Simulation summary

Formula	Space group	Case	Theory	Remark	Result	lab value
CsLi11TaSb3S16	P21	-	r²SCAN+rVV10	-	area fraction of the dominant facet family in the Wulff shape 55 %	-
ZrCu2As2	P-3m1	-	r²SCAN+rVV10	-	heat of formation -0.59 eV per atom	-
Zn2(CO3)(OH)2	P2_1/c, monoclinic	-	r2SCAN	-	calculated band gap Eg 4.10 eV	-
Y2NiSi3	Fddd, orthorhombic	-	PBEsol	-	density ρ 4.94 g/cc; decomposition energy (negative if stable) 3 meV per atom; Fermi-level density of states 0.42 per eV per atom	-
Fe7Rh2Ga	P4/mmm, tetragonal	element: Rh	r2SCAN	-	surface energy for the energetically favored orientation and termination 1.87 J/m^2; work function Φ for the most stable facet and termination 3.92 eV; proportion of rhodium on the lowest-energy crystal face as viewed from above 0.00 %	-
Ba3HgNb2O9 (10-12)	P-3m1, trigonal	-	r2SCAN	may be polar	γ_surf 1.05 J/m^2	-
EuIn16HfAs6Se36	P1, triclinic	-	r²SCAN+rVV10	-	density ρ 5.50 g/cc; decomposition energy (negative if stable) 56 meV per atom; cohesive energy (E_coh) 3.37 eV per atom	-
Ba7Ca8ZnO16	Pm, monoclinic	-	r²SCAN0	-	density ρ 4.79 g/cc; decomposition energy (negative if stable) 123 meV per atom	-
Y4Ga2SiSb	Cmcm, orthorhombic	-	r2SCAN	-	bulk modulus K 71 GPa	-
CdPtO2(OH)2	C2/m	-	r²SCAN+rVV10	-	volume 10.6 Å^3/atom	-
NaLaNi4In4	P2/m, monoclinic	-	PBEsol	-	heat of formation -0.20 eV per atom	-
Sr16Co7PdMo8O48	P1, triclinic	-	r²SCAN+U	-	bulk modulus K 148 GPa	-
Al5Si4C4N5	P3m1, trigonal	-	HSE06	-	calculated band gap Eg 1.00 eV	-
AgF2	I4/mcm	-	r2SCAN	-	density ρ 5.84 g/cc; decomposition energy (negative if stable) 23 meV per atom; cohesive energy (E_coh) 2.85 eV per atom	AgF2 (Pbca): density = 5.942 g/cm³ (293 K)
Ti7O13	P-1	-	r²SCAN+U	the magnetic order is undecided	maximum local magnetic moment 0.58 Bohr magnetons; μ0M 0.05 T; FM stabilisation energy against the most favourable competing order -3 meV per magnetic atom	-
CuHf8C4S8	P3m1, trigonal	-	r2SCAN	-	calculated band gap Eg 0.00 eV	-